Simulation summary

With r²SCAN, we obtain for a Zr substitutional on Ti in tetragonal Nb2Ti (space group I4/mmm) (site fraction 1/9) a lattice constant a of 3.321 Å, a unit-cell edge length c of 9.758 Å, an average distance from the impurity site to the 14 nearest atoms of 3.114 Å and a change in average atomic volume of 1.339 %.
With r2SCAN+rVV10, we obtain for orthorhombic ordered RuCl2.5I0.5 (space group Amm2) a lattice constant a of 5.662 Å, a b of 10.64 Å and a unit-cell edge length c of 6.428 Å.
Calculations on monoclinic HfSi6TaZr (space group P2) with r²SCAN yield a lattice constant a of 4.877 Å, a b of 6.757 Å and a unit-cell edge length c of 4.902 Å.
With r²SCAN, we obtain for triclinic Sc3Se2Te2 (space group P-1) a lattice constant a of 3.928 Å, a b of 6.832 Å and a unit-cell edge length c of 7.017 Å.
Calculations on trigonal Mn4NbW (space group P-3m1) with GGA-PBEsol yield a lattice constant a of 4.703 Å, a unit-cell edge length c of 7.737 Å, a density of 11.13 g/cm³, an average nearest-neighbor distance ⟨d_NN⟩ of 2.450 Å and a shortest interatomic distance of 2.278 Å.
With HSE, we obtain for tetragonal CaPbTe2 (space group P4/mmm) a lattice constant a of 4.565 Å, a unit-cell edge length c of 6.462 Å, a density of 6.196 g/cm³, an average nearest-neighbor distance ⟨d_NN⟩ of 3.228 Å and an average nearest-neighbor distance around Pb (CN = 6) of 3.229 Å.
With r²SCAN, we obtain for a Sn substitutional on Bi in tetragonal BiP2Sr4 (space group I-42d) (with 12.5% tin) a lattice constant a of 9.629 Å, a unit-cell edge length c of 9.498 Å, an average distance from the impurity site to the 8 nearest atoms of 3.466 Å and a change in average atomic volume of -0.070 %.
With r²SCAN, we obtain for an I substitutional on Se in tetragonal AgRh2Se4 (space group I4_1/amd) (site fraction 1/16) a lattice constant a of 7.524 Å, a unit-cell edge length c of 10.66 Å, an average distance from the impurity site to the 4 nearest atoms of 2.730 Å and a change in average atomic volume of 1.911 %.
With r²SCAN, we obtain for a Te substitutional on Sb in triclinic ordered GaP0.75Sb0.25 (space group P1) (site fraction 1/4) a lattice constant a of 3.973 Å, a b of 6.897 Å, a unit-cell edge length c of 6.915 Å, an average distance from the impurity site to the 4 nearest atoms of 2.676 Å and a change in average atomic volume of 0.625 %.
With r²SCAN, we obtain for cubic ordered Zn0.25Cd0.75Se (space group P-43m) a lattice constant a of 6.018 Å.
Calculations on Sr substituting for K in K2NaAlP2 (space group Ibam) (1 in 8) with r²SCAN yield a lattice constant a of 6.639 Å, a b of 14.54 Å, a unit-cell edge length c of 6.286 Å, an average distance from the impurity site to the 14 nearest atoms of 3.572 Å and a change in average atomic volume of 0.442 %.
Calculations on tetragonal Br4PdTl2 (space group P4/mmm) with r²SCAN yield a lattice constant a of 7.497 Å and a unit-cell edge length c of 4.340 Å.